At the transition-state theory on rev-vdW-DF2//r2SCAN+rVV10 level, the reaction O-[C6H15Si]* + HfCl4 → O-HfCl3* + [C6H15Si]Cl at a full inhibitor layer of butyl(dimethylamino)dimethylsilane (bound by SiMe2(nBu)(NMe2) + H* → SiC6H15* + C2H7N; 2.5 per nm²) on amorphous HfO2 film surface with an areal OH density of 6.7/nm² (1.19 nm² cell, gas at 10 Pa) (remark: not checked against measurements; one patch of a glass that a learned potential made; with estimated vibrations) shows a log10(r_net / s⁻¹) per site at 150 °C, competing reactions neglected of -22.2, a log10(r_net / s⁻¹) per site at 250 °C, competing reactions neglected of -18.4 and a log10(r_net / s⁻¹) per site at 350 °C, competing reactions neglected of -15.8.
According to transition-state theory on rev-vdW-DF2//r2SCAN+rVV10, the reaction Mo(CO)6 → Mo(CO)5* + CO* at a full inhibitor layer of octylphosphonic acid (bound by OctPO3H2 → PC8H18O3* + ½ H2; 5.0 per nm²) on clean (100) surface of TiN (1.78 nm² cell, gas at 10 Pa) (remark: not checked against measurements; a surface atom is drawn up, over an unknown barrier; from a constrained structure, not a true saddle; its electronic state is in doubt; the final products' energy is unknown; with estimated vibrations) has a log10(r_net / s⁻¹) per site at 150 °C, competing reactions neglected of -71.7, a log10(r_net / s⁻¹) per site at 250 °C, competing reactions neglected of -58.4 and a log10(r_net / s⁻¹) per site at 350 °C, competing reactions neglected of -49.3.
According to transition-state theory on rev-vdW-DF2//r2SCAN+rVV10, the reaction Hf(NMe2)4 → C8H23HfN4* + H* (by C-H scission; Hf(NMe2)4 = tetrakis(dimethylamido)hafnium) at a full inhibitor layer of aniline (bound by aniline → C6H6N* + ½ H2; 3.7 per nm²) on pristine Cu(110) (1.08 nm² cell, gas at 10 Pa) (remark: not checked against measurements; assumes that the H is carried off; with estimated vibrations) has a log10(r_net / s⁻¹) per site at 150 °C, competing reactions neglected of -14.1, a log10(r_net / s⁻¹) per site at 250 °C, competing reactions neglected of -12.4 and a log10(r_net / s⁻¹) per site at 350 °C, competing reactions neglected of -11.3.
At the transition-state theory on rev-vdW-DF2//r2SCAN+rVV10 level, the reaction [C4H9S]* + Ru(EtCp)2 → EtCp* + [C4H9S]Ru(EtCp) (Ru(EtCp)2 = bis(ethylcyclopentadienyl)ruthenium) at a full inhibitor layer of butanethiol (bound by BuSH → C4H9S* + ½ H2; 6.1 per nm²) on bare W(110) (1.48 nm² cell, gas at 10 Pa) (remark: not checked against measurements; an inhibitor lifts off the surface, over an unknown barrier; from a constrained structure, not a true saddle; its electronic state is in doubt; the final products' energy is unknown; with estimated vibrations) shows a log10(r_net / s⁻¹) per site at 150 °C, competing reactions neglected of -94.3, a log10(r_net / s⁻¹) per site at 250 °C, competing reactions neglected of -76.6 and a log10(r_net / s⁻¹) per site at 350 °C, competing reactions neglected of -64.6.
At the transition-state theory on rev-vdW-DF2//r2SCAN+rVV10 level, the reaction NiCp2 → C10H9Ni* + H* (by C-H scission; NiCp2 = bis(cyclopentadienyl)nickel) at a full inhibitor layer of aniline (bound by aniline → C6H6N* + ½ H2; 1.9 per nm²) on bare Ru(0001) (1.57 nm² cell, gas at 10 Pa) (remark: not checked against measurements; assumes that the H is carried off; from a constrained structure, not a true saddle; the top may be a constrained point on the way into the layer; with estimated vibrations) shows a log10(r_net / s⁻¹) per site at 150 °C, competing reactions neglected of 4.3, a log10(r_net / s⁻¹) per site at 250 °C, competing reactions neglected of 3.9 and a log10(r_net / s⁻¹) per site at 350 °C, competing reactions neglected of 3.1.
At the transition-state theory on ωB97M-V//r2SCAN+rVV10 level, the reaction C6H15Si* + H2O → C6H16OSi + H* at a full inhibitor layer of butyl(dimethylamino)dimethylsilane (bound by SiMe2(nBu)(NMe2) + H* → SiC6H15* + C2H7N; 2.1 per nm²) on amorphous SiO2 film surface with an areal OH density of 4.1/nm² (1.45 nm² cell, gas at 10 Pa) (remark: r2SCAN+rVV10 missed its lab check on layers' densities and losses; a higher saddle may lie on the way; one patch of a glass that a learned potential made; the slab has a lower form) shows a log10(r_net / s⁻¹) per site at 150 °C, competing reactions neglected of -12.2, a log10(r_net / s⁻¹) per site at 250 °C, competing reactions neglected of -9.9, a log10(r_net / s⁻¹) per site at 350 °C, competing reactions neglected of -8.3 and a log10(r_net / s⁻¹) per site at 450 °C, competing reactions neglected of -7.1.